Simulation summary

Crystal & Space group & Functional & Remark & Mixing enthalpy with respect to Amm2 SnGeSeTe and Amm2 SnGeSeS [meV per atom] \\
\hline
Sn3Ge3Se3TeS2 & Amm2 & DFT (r2SCAN) & doubtful: it includes the strain energy of another functional's geometry & 6.593 \\